Simulation summary

Task: estimate the optB88-vdW on rev-vdW-DF2 geometries result for an ordered monolayer of the phosphonic acid C10H6F17O3P (R-PO(OH)2 → RPO3H* + H*, R = 1H,1H,2H,2H-perfluorodecyl, H* on a surface anion) on bare rutile TiO2(110) (remark: not checked against measurements; sensitive to the slab's thickness; a small difference, which magnifies errors).
Answer: reaction energy per added molecule (on going from 2.09 to 2.61 per nm², negative if favourable) -3.7 eV and reaction energy per added molecule (on going from 2.61 to 3.49 per nm², negative if favourable) -1.8 eV

Task: estimate the r2SCAN+rVV10 result for the surface formed by adsorbing HCl on bare Cu2O(111) at an areal density of 4.8 nm⁻² (surface area of 1.24 nm² per cell) (remark: a rebuilt layer, which a real surface needn't reach).
Answer: mean Bader charge (added Cl bonded to 1 Cu) -0.60 e and mean Cl-Cu bond length (added Cl bonded to 1 Cu) 2.084 Å

Q: What does r2SCAN on HSE06 geometries give for a Ta atom occupying a Zr lattice site adjacent to interstitial H in monoclinic ZrO2 [P21/c, monoclinic] (charge -1, spin 1/2, about C1 symmetry, nucleus: Zr with 7 O at 2.07 to 2.26 Å, 3.53 Å from the atom with the most spin)?
A: The net spin on the atom (in its Voronoi cell) is 0.014 electrons.

Q: What does PBEsol on r2SCAN+rVV10 geometries give for perovskite BaTiO3 with 1 Ga for Ti and 1 Ta for Ti in 8 formula units (lowest arrangement found, stress-free, space group Cm, pseudocubic axes a ≤ b ≤ c) (remark: this method missed its lab check)?
A: The optical permittivity along a is 5.79, the optical permittivity along b is 5.79 and the optical permittivity along c is 5.64.

Q: What does DD-PBE0 on HSE06 geometries give for a Si atom occupying an Al lattice site adjacent to a Zr atom occupying an Al lattice site in wurtzite AlN (charge 0, spin 1, about C1 symmetry, nucleus: Al with 4 N at 1.89 to 1.94 Å, 2.8 Å from the atom with the most spin)?
A: The quadrupole coupling eQVzz/h of ²⁷Al is 3.74 MHz and the net spin on the atom (in its Voronoi cell) is 0.121 electrons.

Task: estimate the PBEsol result for Ge on Al's site at the 1/2⟨110⟩ 60° dislocation in Al [Fm-3m] (Burgers vector 1/2⟨110⟩, line along ⟨110⟩, glide plane (111), one defect per 8.5 Å of line).
Answer: distance from Ge to its nearest atom (in the bulk) 2.85 Å and Löwdin charge of Ge (in the bulk) -0.09 e

Task: estimate the r²SCAN result for the 81 O atoms in amorphous In-Zn mixed oxide with a molar In-to-Zn ratio of 1:3 (quenched sample no. 7, free of defects) (remark: such values missed their lab check; a learned potential made the glass).
Answer: mean size of the quadrupole coupling C_Q of ¹⁷O (over all) 2.56 MHz, mean size of the quadrupole coupling C_Q of ¹⁷O (over the 7 bonded to 3 metals) 3.81 MHz and mean size of the quadrupole coupling C_Q of ¹⁷O (over the 72 bonded to 4 metals) 2.46 MHz

Task: estimate the PBE0-D3(BJ)//ωB97X-D3(BJ) result for the product complex of the gas-phase ligand exchange Mo(CH2CHCH2)Cp(CO)2 + TiCl4 → MoCpCl(CO)2 + Ti(CH2CHCH2)Cl3 (singlet) (remark: not checked against measurements).
Answer: enthalpy at 298 K relative to the separated reactants 43.3 kJ/mol

Task: estimate the B3LYP-D4/C-PCM with 12 explicit outer waters result for aqueous [Ni(C10H13N2O8)]⁻ (octahedral, triplet, ligand bound by 2 amine N and 4 carboxyl O, protonated at carboxyl O; ligand, in any protonation state: ethylenediaminetetraacetate).
Answer: mean bond length from Ni to the ligand's carboxyl O 2.069 Å, mean bond length from Ni to the ligand's amine N 2.099 Å, number of hydrogen bonds donated to the outer waters 1 and number of hydrogen bonds accepted from the outer waters 10

Q: What does r2SCAN+rVV10 give for a gain peak (mostly the O-H stretch of hydrogen-bonded OH bonded to two Hf) in the infrared difference spectrum (after less before, reacting groups only, field normal to the surface, 20 cm-1 line width) of the step N-H* + MoO2Cl2 → N-MoO2Cl* + HCl on aminated monoclinic HfO2(001), with 3.8 bridging NH2 and 3.8 bridging OH per nm² (1.1 nm² cell) (remark: such values missed their lab check in r2SCAN+rVV10; the product may have lower forms)?
A: The harmonic wavenumber is 2834 cm-1.

Q: What does PBEsol on rescaled r2SCAN geometries give for a free-standing 1.52 nm diameter [100] nanowire of cubic OsSi [Pm-3m, cubic] (42 atoms per unit cell, composition Os21Si21) (remark: not checked against measurements)?
A: The excess energy over the bulk crystal (0 K) is 0.577 eV/atom and the excess energy per nominal surface area (0 K) is 2.77 J/m².

Task: estimate the r2SCAN+rVV10 result for atomic N adsorbed on Pt(111), with a quarter layer of O in fcc hollows (2×2) (coverage 0.94 per nm²) (remark: not checked against measurements; the program warned about an electronic state; a lower site may have been missed; at best metastable, as a reacted form is lower in r2SCAN+rVV10; a bond of the surface opens).
Answer: adsorption energy (negative if bound) -3.95 eV and adsorption energy (against half a free N2 molecule) 0.84 eV

Q: What does RPBE//rev-vdW-DF2 give for the reaction Ru(hfac)2(CO)2* → Ru(hfac)2(CO)* + CO* on Ru(0001) precovered with 3.8 NH per nm² (1.59 nm² cell, hfac: hexafluoroacetylacetonate)?
A: The energy of the transition state less that on the clean surface, both relative to the gas is 0.47 eV.

Q: What does binary-encounter-Bethe (BEB) theory on Hartree-Fock orbitals with an ωB97M-V threshold give for gaseous SnMe3 (name: trimethyltin) (remark: this method missed its lab check)?
A: The peak total electron-impact ionization cross section is 13.4 Å².

Q: What does HSE06 give for an Ag atom occupying a Zn lattice site adjacent to a Ga atom occupying a Zn lattice site in B4 ZnO (charge +1, spin 1/2, about C1 symmetry, nucleus: Zn with 4 O at 1.96 to 1.99 Å, 3.07 Å from the atom with the most spin) (remark: the isotropic part lacks core polarization)?
A: The principal ⁶⁷Zn hyperfine value (smallest in size) is -4.13 MHz, the principal ⁶⁷Zn hyperfine value (middle in size) is -6.29 MHz and the principal ⁶⁷Zn hyperfine value (largest in size) is -6.66 MHz.

Q: What does r²SCAN give for nitrogen at the coincidence-lattice interface between the (111) face of Cu and the (0001) face of Ti (most favourable solute site, one atom per 0.66 nm² of interface, 4:3 surface-cell matching, twisted by 30°, Ti lattice strained -0.6% and -0.6%) (remark: an idealized interface, with no sites tried inside the Ti; a lower, rearranged form isn't counted)?
A: The shortest N-Ti distance from the solute is 1.87 Å and the Voronoi volume of the N solute is 10.4 Å³.

Task: estimate the r2SCAN on HSE06 geometries result for a Zr atom occupying an Y lattice site adjacent to an Y-site vacancy in bixbyite Y2O3 (q = -1, S = 1/2, 6-fold and 6-fold coordinated Y sites with mean O–Y distances of 2.28 and 2.28 Å, approximate C1 symmetry) (remark: this charge is never the stable one).
Answer: net spin on all the O atoms 1.03 electrons, net spin on all the Y atoms -0.03 electrons and net spin on all the Zr atoms 0.00 electrons

Task: estimate the LAK with a full core hole on r2SCAN geometries result for an O atom (neighbours Ga at 1.83 Å (which has 4 O), Zn at 1.97 Å (3 O), In at 2.13 Å (4 O); 2.75 Å from the defect) at an O vacancy (charge 0; the missing O was bonded to 2 In and 1 Zn; nearest metals In at 1.7 Å, In at 1.9 Å, Zn at 2.0 Å, Zn at 2.9 Å and Ga at 3.6 Å) in amorphous oxide with a metal composition of In:Ga:Zn = 2:1:2 (spectrum broadened by 1 eV, photon energies calibrated using the experimental ZnO peak) (remark: not checked against measurements; a learned potential made the glass).
Answer: peak cross-section of the O K-edge absorption (1st of 3 peaks) 0.95 Mb, peak cross-section of the O K-edge absorption (2nd of 3 peaks) 1.15 Mb and peak cross-section of the O K-edge absorption (3rd of 3 peaks) 0.36 Mb

Task: estimate the HSE06 on r2SCAN+rVV10 geometries result for o-HfO2 (Pca2₁, polar) with 3.12% of O sites vacant and uncompensated (biaxially strained (-2%) (001) film, Hf32O62 cell, single-domain reversal with the polar and non-polar spacer layers swapping roles) (remark: not checked against measurements).
Answer: switching barrier 74.5 meV per formula unit

Q: What does RPBE give for substitutional Mg (on Ti) at the (131) twin interface in Strukturbericht C54 TiSi2 (1.37 solutes/nm², a < b < c setting) (remark: not checked against measurements)?
A: The segregation energy from the same sort of site in bulk TiSi2 (negative if bound) (most stable site) is -0.48 eV.

Task: estimate the RPBE result for Cu migration along the fcc Ir Σ11 (113)[1-10] symmetric tilt GB (remark: the same calculation in r2SCAN missed its lab check).
Answer: segregation energy from its most stable site in bulk Ir (negative if bound) -0.21 eV

Q: What does r2SCAN+rVV10 on rescaled r2SCAN geometries give for interstitial F in cubic V [Im-3m, cubic] (HF/H2 atmosphere at 1 bar per gas, in the absence of compound formation) (remark: not checked against measurements; run without spin, though r2SCAN would give the crystal moments)?
A: The log10 of the solubility in F atoms per host atom (100 °C) is -6.7, the log10 of the solubility in F atoms per host atom (400 °C) is -5.6 and the log10 of the solubility in F atoms per host atom (800 °C) is -5.0.

Task: estimate the HSE06 on r2SCAN+rVV10 geometries result for polar orthorhombic (Pca21) Hf0.5Zr0.5O2 with Sr on 3.12% of the cation sites and compensating vacancies on 1.56% of the O sites ((001) film at -1% biaxial strain, one quasi-random Zr16Hf15SrO63 cell, uniform polarization reversal through the tetragonal structure) (remark: not checked against measurements).
Answer: switching barrier 52.6 meV per formula unit

Task: estimate the transition-state theory with Eckart tunneling on PBE0-D3(BJ)//ωB97X-D3(BJ) result for the gas-phase abstraction Rh(EtCp)(cod) + CH3 → Rh(cyclo[C(CHCH3)CHCHCHCH])(cod) + CH4 (cod: 1,5-cyclooctadiene) (remark: not checked against measurements).
Answer: log10 of the rate constant in cm³ molecule⁻¹ s⁻¹ (100 °C, high-pressure limit) -16.3, log10 of the rate constant in cm³ molecule⁻¹ s⁻¹ (200 °C, high-pressure limit) -15.7, log10 of the rate constant in cm³ molecule⁻¹ s⁻¹ (300 °C, high-pressure limit) -15.3 and log10 of the rate constant in cm³ molecule⁻¹ s⁻¹ (400 °C, high-pressure limit) -15.0

Task: estimate the HSE06-D3(BJ)//r2SCAN+rVV10 result for the etch step (*N)2(*NH)SiH + HF(g) + NH3(g) → (*N)(*NH)SiHF + *NH + NH3(g) (HF breaking the Si-N back bond (to *N), with NH3 as the proton's relay) on Si-H/NH-terminated β-Si3N4(0001) at 6.0 and 6.0 nm⁻² respectively (simulation cell of 1.50 nm²).
Answer: computed gap of the thin slab with its surface states (before the step) 4.92 eV, highest occupied level of the slab (before the step, relative to vacuum) -5.74 eV, lowest unoccupied level of the slab (before the step, relative to vacuum) -0.82 eV, computed gap of the thin slab with its surface states (after the step, with any gaseous product gone) 4.95 eV, highest occupied level of the slab (after the step, with any gaseous product gone, relative to vacuum) -5.80 eV and lowest unoccupied level of the slab (after the step, with any gaseous product gone, relative to vacuum) -0.86 eV

Task: estimate the ωB97M-V//ωB97X-D3(BJ) result for gaseous Mn(CO)(PH3) (name: carbonyl(phosphine)manganese) (remark: not checked against measurements).
Answer: adiabatic ionization energy 5.27 eV

Task: estimate the TASK result for an O vacancy near the interface of SiO2 on Si0.75Ge0.25(001) strained to Si (0.4 Å into the amorphous SiO2 from interface 1) (remark: one site in one model; shallow levels aren't counted).
Answer: stable charge across the gap of Si0.75Ge0.25 0.00 e

Task: estimate the rev-vdW-DF2 result for adsorbed Ru(CH2C(CH)CH2)(CO)3 on the aluminum/ruthenium-terminated (110) surface of RuAl (remark: a ligand is bound by another atom than usual).
Answer: shortest bond from adsorbate Ru to surface Al 2.56 Å, shortest bond from adsorbate Ru to surface Ru 2.74 Å, shortest bond from adsorbate C to surface Ru 1.97 Å, shortest bond from adsorbate C to surface Al 2.22 Å, shortest bond from adsorbate O to surface Ru 2.30 Å and longest Ru-C bond length within the adsorbate 2.53 Å

Q: What does transition-state theory on RPBE//r2SCAN+rVV10 give for the reaction Ga(CH3)3(g) → Ga(CH3)2* + CH3* (dissociative adsorption; Ga(CH3)2 goes to the As atom and CH3 to the In atom) at a threefold atom at the trench's edge and the dimer atom that it bears (bare In and bare As) on clean InAs(001) beta2(2x4) (A = 2.96 nm² per surface cell) (remark: r2SCAN+rVV10 missed its lab check on barriers)?
A: The log10 of the rate of crossing the barrier in s⁻¹ (from the gas at 1 Torr, per free site, 400 °C) is -3.1, the log10 of the rate of crossing the barrier in s⁻¹ (from the gas at 1 Torr, per free site, 550 °C) is -2.6 and the log10 of the rate of crossing the barrier in s⁻¹ (from the gas at 1 Torr, per free site, 700 °C) is -2.2.

Q: What does RPBE ΔSCF on r2SCAN+rVV10 geometries give for a surface Co atom (bonded to 9 Co, and to O of the adsorbate; 0.1 Å above the adsorbate-free surface's top heavy atom) beside the adsorbed product of the step OMe* → H2C=O* + H* (earlier: OMe is adsorbed alone) on pristine Co(0001) (coverage 1.19 × 10¹⁴ cm⁻²) (remark: the product may have lower forms; about the mean of a spin-split line)?
A: The core-level Co 2p3/2 binding-energy shift (relative to the substrate's own line) is -0.11 eV.

Task: estimate the r2SCAN+rVV10 result for La-doped monoclinic HfO2 (P21/c) with La on 6.25% of cation sites and charge-compensating vacancies on 1.56% of O sites (εxx = εyy = -2% referred to the polar phase's (001) plane, this phase's own lowest-energy orientation, one SQS realization, Hf30La2O63) (remark: not checked against measurements).
Answer: energy relative to the polar Pca21 film -8.2 meV per formula unit

Q: What does r²SCAN give for Nb on Si's site in 4H-SiC [P63mc] (in its lowest form at each charge) (remark: not checked against measurements)?
A: The transition level above valence band (+1/0) is 1.76 eV, the pressure coefficient of the transition level's height above the valence band (+1/0) is 8 meV/GPa and the pressure coefficient of the transition level's depth below the conduction band (+1/0) is -6 meV/GPa.